Simulation summary

Sr2IrCu3Ga4 (P-4m2, #115) was studied in r²SCAN, where its DOS(EF) (with SOC) equals 0.48 per eV per atom.
Ti3MoSn2 (Cmmm, #65) was studied in r²SCAN, where its DOS(EF) (with SOC) equals 0.55 per eV per atom.
Hf2ZnP (P21/m) was studied in r²SCAN, where its DOS(EF) (with SOC) equals 0.46 per eV per atom and its cohesive energy with SOC equals 5.06 eV per atom.
Within r²SCAN, Ba2Pt9Al16 (Immm) is found to have a DOS(EF) (with SOC) of 0.35 per eV per atom.
Pt2ZnGa4 (R-3m, #166) was studied in r²SCAN, where its DOS(EF) (with SOC) equals 0.42 per eV per atom.
W2Mo (C2/m) was studied in r²SCAN, where its DOS(EF) (with SOC) equals 0.39 per eV per atom.
Ta4Nb5W2 (P-1) was studied in r²SCAN, where its DOS(EF) (with SOC) equals 1.11 per eV per atom and its cohesive energy with SOC equals 7.02 eV per atom.
Within r²SCAN, CrMnRuSn (F-43m, #216) is found to have a DOS(EF) (with SOC) of 0.39 per eV per atom.
Te (R-3m, #166) was studied in r2SCAN+rVV10, where its DOS(EF) (with SOC) equals 0.54 per eV per atom.
Within r2SCAN+rVV10, ScCr2Te4 (C2/m, #12) is found to have a DOS(EF) (with SOC) of 0.36 per eV per atom.
Within r²SCAN, TaVS (P21/c) is found to have a DOS(EF) (with SOC) of 0.51 per eV per atom and a cohesive energy with SOC of 5.70 eV per atom.
Within r²SCAN, TbIrGe (Pnma) is found to have a DOS(EF) (with SOC) of 0.34 per eV per atom.